Simulation summary

r²SCAN on HSE06 geometries run on wurtzite aluminum nitride (P6_3mc), Ca–vacancy defect pair (Ca_Al–V_N), charge +1, spin 1/2, about Cs symmetry, nucleus: N with 4 Al at 1.82 to 1.90 Å, 1.82 Å from the atom with the most spin, mean of 2 alike finished: quadrupolar coupling constant C_Q for nitrogen-14 = 0.19 MHz, net spin within the atom's Voronoi cell = 0.034 electrons
r²SCAN on HSE06 geometries run on wurtzite gallium nitride, Fe–S defect pair (Fe_Ga–S_N), charge +1, spin 5/2, about C3v symmetry, nucleus: N with 4 Ga at 1.96 to 1.98 Å, 2.79 Å from the atom with the most spin finished: quadrupolar coupling constant C_Q for nitrogen-14 = 0.15 MHz, net spin within the atom's Voronoi cell = 0.028 electrons
PBEsol on HSE06 geometries run on Si2N2O (Cmc21), Co on Si's site, charge -2, spin 3/2, about C1 symmetry, nucleus: N with 2 Si at 1.65 Å and 1 Co at 1.96 Å, 1.96 Å from the atom with the most spin, the lower in isotropic coupling's size of 2 such (remark: the sign means little, as η is near 1) finished: quadrupolar coupling constant C_Q for nitrogen-14 = -1.17 MHz
r²SCAN on HSE06 geometries run on alpha-alumina, Ga–N defect pair (Ga_Al–N_O), charge +2, spin 1/2, about C1 symmetry, nucleus: N with 1 O at 1.44 Å and 3 Al at 1.96 to 2.10 Å, part of the defect and with the most spin finished: quadrupolar coupling constant C_Q for nitrogen-14 = -7.58 MHz, net spin within the atom's Voronoi cell = 0.706 electrons
r²SCAN on HSE06 geometries run on c-boron nitride, Mg–vacancy defect pair (Mg_B–V_N), charge -1, spin 1/2, about Cs symmetry, nucleus: N with 4 B at 1.54 to 1.58 Å, 1.54 Å from the atom with the most spin, mean of 2 alike finished: quadrupolar coupling constant C_Q for nitrogen-14 = 0.19 MHz, net spin within the atom's Voronoi cell = 0.027 electrons
r²SCAN on HSE06 geometries run on HfZrO4 (Pc), Ga on Hf's site next to N on O's site, polar orthorhombic phase, Hf and Zr in alternate (001) planes, charge +1, spin 1/2, on the O site with 2 Hf and 1 Zr at a mean 2.11 Å, about C1 symmetry, nucleus: N with 1 O at 1.38 Å, 1 Ga at 1.92 Å and 1 Zr at 2.40 Å, part of the defect and with the most spin finished: quadrupolar coupling constant C_Q for nitrogen-14 = -5.32 MHz, net spin within the atom's Voronoi cell = 0.784 electrons